According to DFT-r2SCAN, a Ga atom (bonded to 4 O; 2.89 Å from the defect) at an O vacancy holding one H (charge +1; as H on metal; the missing O was bonded to 2 In and 1 Ga; nearest metals In at 2.0 Å, In at 2.2 Å, Ga at 2.9 Å, Ga at 3.1 Å and Zn at 3.2 Å) in low-density amorphous structure of InGaZnO₄ at 5.53 grams per cubic centimetre (remark: such values missed their lab check; a learned potential made the glass) has a nuclear quadrupole coupling constant C_Q of ⁷¹Ga of 14.6 MHz and an electric-field-gradient (EFG) asymmetry η of 0.62. According to HSE06 ΔSCF on r2SCAN+rVV10 geometries, a C atom (bonded to 3 H and Al; one of 2 alike) of intact adsorbed AlMe2(OiPr) on AlN(0001) slab with a mixed top termination of 75% Al–NH₂ and 25% Al–NH₃ (coverage = 1.00/nm2) (remark: not checked against measurements; the slab has an unscreened polarization field) has a C 1s core-level shift with respect to C bound to 3 H and Al in gaseous dimethylaluminum isopropoxide of -2.40 eV. At the harmonic transition-state theory on rev-vdW-DF2 level, the elementary step SiCl₄* + * → SiCl₃* + Cl* on NbSi₂(101̄2) with Si termination (remark: this method missed its lab check on barriers) shows a log10 k_fwd (s⁻¹) at 200 °C of 7.6, a log10 k_fwd (s⁻¹) at 300 °C of 8.4, a log10 k_fwd (s⁻¹) at 400 °C of 9.0, a log₁₀(k_−1/s⁻¹), reverse step, per site with θ = 1 for each reacting adsorbate, T = 300 °C of -1.8 and a log10 of the reaction probability per gas-surface collision at 300 °C of -4.1. According to ωB97M-V//ωB97X-D3(BJ), gaseous HfCl4(NCMe) (name: (acetonitrile)tetrachlorohafnium) has a ΔE_relax (cation, neutral geometry → cation geometry) of -1.12 eV and an energy of the optimised anion relative to the vertically formed anion of -0.88 eV. At the r2SCAN ΔSCF on HSE06 geometries level, a Ga atom (bonded to 4 N at 1.89 to 1.95 Å; 1.7 Å into the GaN from the interface at the N face (000-1) of GaN) in a stack of Al2SiO5 on GaN(0001) (remark: atoms' shifts narrowly missed their lab check; one small model of the interface) shows a Ga 2p BE shift (reference: mean peak position inside the GaN) of 0.08 eV. According to ωB97M-V//ωB97X-D3(BJ), Br⁻ production by DEA to gas-phase GeCl₃Br with GeCl₃ as the neutral fragment (remark: not checked against measurements) has a 0 K thermochemical threshold energy of -0.14 eV. At the optB88-vdW//rev-vdW-DF2 level, the reaction SiCl3OC(CH3)(CHC(CH3)(O))* → SiCl2OC(CH3)(CHC(CH3)(O))* + Cl* on Si-terminated IrSi(011) (axes b < a < c) (remark: the same calculation in rev-vdW-DF2 missed its lab check; a lower, chelated state may have been missed) shows an Ea from the adsorbed reactant of 0.80 eV. At the ωB97M-V//ωB97X-D3(BJ) level, the gas-phase dissociation MnI(CO) → MnI + CO (remark: not checked against measurements) shows a bond strength (BDE, 0 K) of 0.64 eV. According to transition-state theory on r2SCAN+rVV10, one NH3 molecule in Si₃₂C₁₆O₄₈H₃₂ model of organosilicate glass (SiCOH) in which one bridge in four is CH₂ (remark: not checked against measurements; the glass is a bond-switching model; may hold only below about 10^4 Pa; uncertain by an order of magnitude or more; a real film may be far more permeable; in some cells a lower path may be missing, or the top is approximate, as no saddle converged, or what the saddle joins is unconfirmed) has a lg P at 25 °C (permeability P in mol/(m·s·Pa), dilute permeant, median over 5 cells) of -20.9. At the optB86b-vdW level, a bilayer of WSSe (S-W-Se from the bottom) sliding from AbA BcB to AbA CaC stacking (stacking notation starts at the bottom, capitals mark anions) (remark: not checked against measurements; sensitive to the choice of valence shells) shows an interlayer binding energy (in AbA BcB stacking) of 25.18 meV/Å², a sliding barrier (out of AbA BcB stacking) of 18.68 meV per unit cell, a sliding barrier per area (out of AbA BcB stacking) of 2.065 meV/Å², a sliding barrier Eb from the AbA CaC state of 11.72 meV per unit cell and a peak interlayer shear stress (out of AbA BcB stacking) of 532 MPa. According to ωB97M-V//ωB97X-D3(BJ), the gas-phase dissociation Si(NCO)2⁺ → Si(NCO)⁺ + NCO (remark: not checked against measurements) has a dissociation energy (T = 0 K) of 2.36 eV. According to transition-state theory on r2SCAN+rVV10, the reaction Mo(CO)6 → Mo(CO)5* + CO* at a full inhibitor layer of hexanethiol (bound by HexSH → C6H13S* + ½ H2; 6.1 per nm²) on W (110), bare (1.48 nm² supercell, gas pressure 10 Pa) (remark: not checked against measurements; from a constrained structure, not a true saddle; other bonds change too; the final products' energy is unknown; the inhibitors move aside, over an unknown barrier; the top may be a constrained point on the way into the layer; with estimated vibrations) has a log10 of the site-normalized net reaction rate in s⁻¹ at 150 °C, with competing channels neglected of -31.5, a log10 of the site-normalized net reaction rate in s⁻¹ at 250 °C, with competing channels neglected of -26.0 and a log10 of the site-normalized net reaction rate in s⁻¹ at 350 °C, with competing channels neglected of -22.2.